{"compound": "Cr_Hf defect in a free-standing 1T-HfS2 monolayer", "method": "rev-vdW-DF2", "remark": "depends on the cell's size; such values missed their lab check", "trap level Et − Ev (2+/+) [eV]": -0.37, "trap depth Ec − Et (2+/+) [eV]": 1.59, "ε(+2/+1) − E_vac [eV]": -6.89}
{"compound": "isolated slab with 8 metal-atom layers built from bulk ferroelectric Pca21 ZrO2 in the (011) orientation", "system": "c as polar axis, positive polar surface functionalized with NH2⁻ and negative one with H⁺, areal density 1 per 38 Å² each", "method": "r2SCAN+rVV10", "remark": "not checked against measurements", "mean nearest-neighbor cation–anion distance in cation layer 7 from the polarization's positive face [Å]": 2.154, "mean nearest-neighbor cation–anion distance in cation layer 8 from the polarization's positive face [Å]": 2.095}
{"compound": "GaN (wurtzite), Ca content 33.3% and Ta content 16.7% of cation sites", "system": "fully relaxed, single Ga24Ca16Ta8N48 SQS, single domain", "method": "r2SCAN+rVV10", "remark": "this method missed its lab check; functionals disagree widely", "thin-film piezoelectric coefficient d33,f along c, substrate-clamped [pm/V]": 14.70}
{"compound": "interstitially incorporated Nb in amorphous Ta36Si14N50", "system": "relaxed from the largest voids, site-averaged", "method": "r2SCAN meta-GGA", "remark": "not checked against measurements; a learned potential made the glass; the glass settled further at some sites", "solution energy relative to bulk Nb [eV]": -0.22}